Calculated properties

## wurtzite aluminum nitride in P6₃mc, #186, Mg on the Al site neighboring a N vacancy defect, charge -1, spin 1/2, about Cs symmetry, nucleus: Al with 4 N at 1.88 to 1.89 Å, 3.04 Å from the atom with the most spin
HSE results
spin density integrated over the atom's Voronoi cell: 0.009 electrons
PAW-sphere s spin population of the atom: 0.002 electrons
PAW-sphere p spin population of the atom: 0.003 electrons
integrated d spin density inside the atomic PAW sphere: 0.001 electrons

## monoclinic hafnium oxide in P2₁/c, #14, Ti on the Hf site neighboring an interstitial N atom, total magnetic moment 0 μB for q = +1 and 1 μB for q = 0, metastable configuration at q = +1
DD-r²SCAN results
remark: a lower electronic state was found; one charge is never the lowest (negative U); such values missed their lab check
vertical optical emission energy, conduction band to defect, charge +1 before capture: 3.21 eV
vertical absorption energy for exciting an electron from the defect at charge 0 to the conduction band: 5.85 eV

## SiO₂ on pseudomorphic Si₀.₇₅Ge₀.₂₅(001) with the in-plane lattice constant of Si, Si dangling bond (backed by two Si and one Ge, a model of the Pb1 centre) with added H near the interface, 1.0 Å from interface 1 on the Si₀.₇₅Ge₀.₂₅ side
HISS results
remark: one site in one model; a lower structure may be missing; the same calculation in HSE06 missed its lab check
energy change upon passivation, with atoms supplied by or released as H₂ molecules and the Fermi energy at the center of the Si₀.₇₅Ge₀.₂₅ bandgap (negative when exothermic): -1.13 eV

## am-SiO₂ with 4.1 F per nm² of surface, ligand transfer F* + HCOOH → HCOO* + HF, which hands HCOO to a top Si atom (originally bonded to 3 O and 1 F), 1.45 nm² slab cell
ωB97M-V//r²SCAN+rVV10 results
remark: not checked against measurements; one patch of a glass that a learned potential made; the surface is metastable, as it has a lower form
adsorption energy of the reactant in the initial state, negative when bound: -0.60 eV
overall reaction energy, separated reactants to separated products: 0.50 eV
ΔE from separated reactants to adsorbed products, prior to desorption: 0.01 eV
desorption energy of the product molecule: 0.48 eV

## (110) face of bare tantalum, ordered monolayer of the carboxylic acid C3H6O2 (R-COOH → RCOO* + ½ H2, R = ethyl)
rev-vdW-DF2 results
remark: this kind of calculation missed its lab check; at one density or more, a carboxylate has bent over, and binds through its carbon too
most stable coverage by energy per molecule (among 3.72, 4.35 and 5.21): 3.72 molecules/nm²

## clean (111) surface of copper, C atom (bonded to 3 H and N; one of 6 alike) of intact adsorbed SiMe(NMe2)3, surface coverage 1.14 nm⁻²
RPBE ΔSCF on r²SCAN+rVV10 geometries results
remark: not checked against measurements; the hole is probably overscreened in this small cell
core-level C 1s binding-energy shift (relative to C bonded to 3 H and N in gaseous SiMe(NMe2)3, after adding the adsorbate-free surface's work function): -0.52 eV

## (2×1)-reconstructed Si(100) surface with each dimer atom capped by a single H, band of the C-C stretch of CH bonded to two C (mixed with the bend of CH bonded to two C; the 3rd highest in wavenumber of 3 such; one mode per cell) at the reacting site after the step Si-H* + CoCp2 → Si-C5H5* + CoH(C5H5), 1.2 nm² per periodic cell
GGA-PBEsol results
remark: the product may have lower forms
ω_harm: 1027 cm^-1

## zinc-blende gallium arsenide in F-43m, #216, O on the As site neighboring an interstitial H atom, defect charge +2, Cs point symmetry
PBEsol at r²SCAN's lattice results
defect bond length d_O-H from a single-k-point calculation in the 64-site supercell: 0.987 Å

## amorphous InGaZn₄O₇ capped with amorphous HfO₂, added N atom (bonded to 1 Ga at 1.83 Å and 3 Zn at 1.99 to 2.05 Å; 1.9 Å into the amorphous InGaZn4O7 from the interface) at an O vacancy with 2 N in place of 2 O beside it (charge +6; 1.3 Å into the amorphous InGaZn4O7 from the interface) in a stack
HSE results
remark: one small model of the interface; includes a wider rearrangement of the stack; an unsure alignment; atoms move off their sites; the defect has rebonded away from its first site
N IAO charge (ground state): -1.45 e

## defect complex of C_O and H near the interface of amorphous Al₂O₃ on amorphous InGaZnO₄, 1.2 Å into the a-InGaZnO₄ from interface 1
HSE results
remark: one site in one model; includes a wider rearrangement of the stack; an unsure charge correction; its depth differs with its charge; the passivant doesn't stay bonded at the defect; not checked against measurements
binding energy (positive if bound) relative to interstitial H 4.7 Å into the amorphous InGaZnO₄, Fermi level at the VBM of amorphous InGaZnO₄: -0.79 eV
binding energy relative to interstitial H 4.7 Å into amorphous InGaZnO₄, bound positive, midgap Fermi level of amorphous InGaZnO₄: -0.79 eV

## beta-silicon nitride, C on the Si site neighboring C on the Si site, total magnetic moment 1 μB for q = -1 and 0 μB for q = -2, metastable configuration at q = -2
r²SCAN + one-dimensional multiphonon theory with HSE06 coupling results
remark: one charge is never the lowest (negative U); depends on where the coupling is taken; such values missed their lab check badly, and real capture can be far faster
direct multiphonon-emission cross section for conduction-band electron capture at 300 K, q = -1: 1.5e-17 cm²

## F adatom on Ir(100), lowest-energy site at a coverage of 1.7 F/nm²
BEEF-vdW on rescaled rev-vdW-DF2 geometries results
remark: the same calculation in rev-vdW-DF2 missed its lab check on pure metals; the real surface reconstructs, unlike this one
binding energy of F with respect to gaseous HF less half a H₂ molecule, negative if exothermic: 0.02 eV

## diffusion of tungsten in bulk ruthenium
r²SCAN+rVV10 results
remark: the same calculation in r2SCAN missed its lab check
energy of substitutional W relative to the lowest-energy W configuration there: 0.00 eV
energy of the W–vacancy pair on the Ru lattice sites above the W ground-state configuration there: 3.00 eV

## MFM capacitor at V = 0 (film: Pca21 Hf₀.₅Zr₀.₅O₂ (001), both electrodes: TiN (111) with Ti termination), 8 cation planes thick, ordered alloy, rock-salt TiN strained to fit the film, abrupt single-domain model, polarization counted from cubic fluorite, with 1/6 O added for each outermost cation at its top interface, at the bottom electrode
PBEsol with a finer k-mesh on r²SCAN+rVV10 geometries results
remark: the same calculation in r2SCAN+rVV10 missed its lab check; sensitive to spin; includes any change in the interface's bonding
electron barrier with polarization pointing away from the electrode minus that with it pointing toward the electrode: 0.46 eV

## platinum adatom on rhodium (111)
RPBE results
remark: the same calculation in r2SCAN+rVV10 missed its lab check on barriers
Ed (hopping, easiest direction): 0.173 eV

## H loss from CH₂N* to give HCN* and H* on the Si-terminated (110) facet of Mo₃Si already carrying 11.8 N adatoms per nm², slab cell with a surface area of 1.35 nm²
r²SCAN+rVV10//rev-vdW-DF2 results
remark: not checked against measurements; the surface itself rearranges; the layer rearranges into a higher form than its reference, and a lower one may exist; the layer has a lower arrangement that the search missed; may include a further rebuilding of the surface
reaction energy for separately adsorbed reactants and products: -0.60 eV

## Ga-Zn-O in the amorphous phase (Ga:Zn at. ratio 1:2), O atom (bonded to 2 Ga and 2 Zn; 2.86 Å from the defect) at an O vacancy holding two H (charge 0; as two H on metals; the missing O was bonded to 2 Ga and 1 Zn; nearest metals Zn at 1.7 Å, Ga at 2.3 Å, Ga at 2.3 Å, Zn at 3.4 Å and Ga at 3.4 Å)
r²SCAN results
remark: not checked against measurements; a learned potential made the glass; with the core hole its sign may differ
ΔEB(O 1s, initial state) with respect to the pristine-film O average: 0.13 eV
O 1s binding energy shift in the initial-state approximation, relative to the same atom without the defect: 0.06 eV

## subsurface interstitial O under the Pt(111) surface, the most weakly bound atom of an adsorbed layer of 14.8 O atoms/nm² (7 per cell), with the others left on the surface, most stable site up to 2.15 Å deep
rev-vdW-DF2 results
remark: this method missed its lab check on pure metals; a host atom moved far off its site; metastable, as a structure with a displaced host atom lies lower; reference state: metastable, as a structure with a displaced host atom lies over 1 eV lower
relative energy (on-surface oxygen taken as zero): -0.91 eV

## beta-gallium oxide, Be on the Ga site neighboring Zn on the Ga site, lowest-energy structure taken separately for each charge
DD-r²SCAN results
remark: not checked against measurements
relaxation volume of the defect with charge 0: 0.7 Å³
biaxial strain coefficient of the formation energy, (001) plane, tensile strain positive, charge state q = 0: -39 meV/%
∂E_form/∂ε for [100] uniaxial loading with free lateral relaxation, tensile strain positive, charge 0: -22 meV/%

## LaF₃(0001), ligand transfer F* + HCOOH → HCOO* + HF, which hands HCOO to a top La atom (originally bonded to 9 F), 1.33 nm² slab cell
transition-state theory on ωB97M-V//r²SCAN+rVV10 results
remark: r2SCAN+rVV10 missed its lab check on barriers; a lower path may exist; the products lie above the transition state; the saddle may be that of another motion
base-10 logarithm of the forward rate per unoccupied site in s⁻¹, from the gas at 1 Torr, 350 °C: 4.3
common logarithm of the elementary-step rate constant in s⁻¹ at 150 °C, referenced to the adsorbed state: 6.6
common logarithm of the elementary-step rate constant in s⁻¹ at 250 °C, referenced to the adsorbed state: 7.7
common logarithm of the elementary-step rate constant in s⁻¹ at 350 °C, referenced to the adsorbed state: 8.4

## aluminum antimonide in F-43m, #216, [110] tensile deformation with full transverse and shear relaxation
GGA-PBEsol results
remark: not checked against measurements
engineering strain corresponding to the ideal tensile strength: 17.5 %

## amorphous indium gallium zinc oxide with an atomic ratio of In:Ga:Zn = 5:1:6, In atom (bonded to 6 O; to 5 O without the defect; 3.69 Å from the defect) at an O vacancy with one H 3.2 Å away (charge -1; as H on metal; the missing O was bonded to 1 In, 1 Ga and 1 Zn; the metals nearest to the vacant site are In at 1.7 Å, In at 2.0 Å, In at 2.3 Å, Zn at 2.3 Å and Zn at 3.7 Å)
r²SCAN results
remark: such values missed their lab check, which had only other elements; a learned potential made the glass; the structure isn't a minimum in HSE06; metals trap two of the electrons, and in HSE06 such forms are almost never as stable as charge +1
¹¹⁵In quadrupolar coupling constant C_Q: -143 MHz
quadrupole asymmetry parameter η: 0.30

## amorphous CaMgSi2O6, one H2O molecule, at one cell's bottleneck, centred 1.93 Å from the nearest atom of the undisturbed glass, closest contact H to O 1.53 Å, at the transition state
r²SCAN+rVV10 results
remark: a learned potential made the glass; bonds of the glass change; for the intact gas, which may also react with the glass; a lower path may be missing
7th highest harmonic vibrational wavenumber of the guest in the rigid glass: 400 cm^-1
8th highest harmonic vibrational wavenumber of the guest in the rigid glass: 340 cm^-1

## hydroxylated α-Al2O3(1-102), with 4.1 terminal OH and 4.1 bridging OH per nm², band of the O-H stretch of OH bonded to Al and Hf (the lower in wavenumber of 2 such; one mode per cell) at the reacting site after the step O-H* + HfCl4 → O-HfCl3* + HCl, 1.2 nm² cell
r²SCAN+rVV10 results
remark: the product may have lower forms
average bond length for the stretching mode: 0.969 Å
Cartesian harmonic force constant k coupling the two atoms along their bond: 45.8 eV/Å²